Computed values

- YNbB<sub>4</sub> [P6/mmm]: DFT (r2SCAN) ρ(300 K) for 8 nm × 8 nm wire (r2SCAN, SOC-corrected where applicable) 39.4 μΩ cm, τ<sub>Drude</sub>(300 K) 24.4 fs, electrical resistivity due to phonon scattering at 77 K in the Ziman approximation, using r2SCAN with any correction for spin-orbit interaction 1.20 μΩ cm, Drude plasma frequency calculated with r2SCAN 2.96 eV, temperature coefficient of the phonon-limited resistivity at 300 K (r2SCAN, with any spin-orbit correction) 0.535 % per K, resistivity along the most resistive direction divided by that along the least resistive (r²SCAN, any spin-orbit correction included) 2.72
- CdVO<sub>3</sub> [Pnma]: r2SCAN+U bulk modulus B<sub>0</sub> 95 GPa
- MgPd3B [I4/mcm]: DFT (r2SCAN) density 8.31 g/cm3, energy relative to competing phases 67 meV per atom, atomization energy per atom 4.51 eV/atom, density of states at the Fermi energy 0.34 per eV per atom
- BeIn<sub>2</sub>GeN<sub>4</sub> [I-4], (102) surface: r2SCAN+rVV10 surface formation energy 2.00 J m-2
- BaNiTe<sub>2</sub> [Cmcm]: DFT (r2SCAN) density 5.72 g/cm3, energy relative to competing phases 184 meV per atom, atomization energy per atom 3.78 eV/atom
- α-WB [I4<sub>1</sub>/amd], (001) surface: DFT (r2SCAN) surface formation energy 2.72 J m-2
- CdAsP [Pna2<sub>1</sub>]: r2SCAN+rVV10 ΔE<sub>f</sub> -0.12 eV/atom
- La2GaSbO7 [Imma]: DFT (r2SCAN) V/N 13.3 Å3/atom
- CdZnS<sub>2</sub> [Pna2<sub>1</sub>]: HSE06+D3 V/N 21.7 Å3/atom
- SrFeCuAs2 [Cccm]: DFT (r2SCAN) density 5.96 g/cm3, energy relative to competing phases -18 meV per atom, atomization energy per atom 3.86 eV/atom, density of states at the Fermi energy 0.11 per eV per atom
- Cs<sub>2</sub>PtIr<sub>2</sub>Te<sub>6</sub> [P-31m]: r2SCAN+rVV10 ΔE<sub>f</sub> -0.59 eV/atom
- Cu<sub>3</sub>Ta<sub>7</sub>O<sub>19</sub> [P-1], temperature: 300: hybrid DFT (HSE06) HSE06 BTE lattice thermal conductivity κ<sub>L</sub> in the best-conducting direction at 300 K 4.07 W/m-K, isotropic average of κ<sub>l</sub> at 300 K in the absence of isotopic disorder (HSE06 Boltzmann transport calculation) 3.39 W/m-K, Γ<sub>4ph</sub>/Γ<sub>total</sub> of heat-carrying modes (300 K, BTE, HSE06) 9.1 %, cutoff MFP giving half of the total lattice thermal conductivity at 300 K by the BTE with the HSE06 hybrid functional 7.5 nm, a-axis lattice thermal conductivity at 300 K (BTE, HSE06) 2.73 W/m-K, κ<sub>lat</sub> along the b axis at 300 K from the phonon Boltzmann equation in HSE06 3.20 W/m-K
- Li<sub>3</sub>BaSrNbN<sub>4</sub> [Cc]: r2SCAN with the gap of HSE06, with independent particles max. principal RI (λ = 450 nm) 2.55
- Ta<sub>3</sub>Ga<sub>2</sub> [P4/mbm]: r2SCAN+rVV10 density 13.91 g/cm3, energy relative to competing phases -44 meV per atom, atomization energy per atom 6.54 eV/atom, density of states at the Fermi energy 0.29 per eV per atom
- CuPd<sub>3</sub>O<sub>4</sub> [Pnnm], temperature: 300: Boltzmann equation in r2SCAN+U (remark: without scattering by spins) average κ<sub>lat</sub> (r2SCAN+U, 300 K) 54.5 W/m-K, r2SCAN+U BTE phonon thermal conductivity κ<sub>ph</sub> in the direction of poorest heat conduction at 300 K 52.32 W/m-K, ratio of maximum to minimum directional lattice thermal conductivity at 300 K from the Boltzmann transport equation with r2SCAN+U 1.08
- LiZn5N4 [P-42m], wavelength: 633, thickness: 10: DFT (r2SCAN) a* (CIE 1976 L*a*b*) 10, yellowness (b*) -22, C* value in CIELAB colour space 24, flat-surface absorptance averaged over the solar spectrum 67 %, daylight transmittance at a film thickness of 10 nm 92 %, hyperbolic bandwidth 0.00 eV